At the HISS level, a C dangling bond (backed by three Si) with added O near the interface of SiO2 on the polar faces of 4H-SiC (1.0 Å into the 4H-SiC from interface 2, the C face, (000-1), of 4H-SiC against SiO2) (remark: one site in one model; a lower structure may be missing; the same calculation in HSE06 missed its lab check) shows a transition level above valence band of 4H-SiC (+1/0) of 0.72 eV.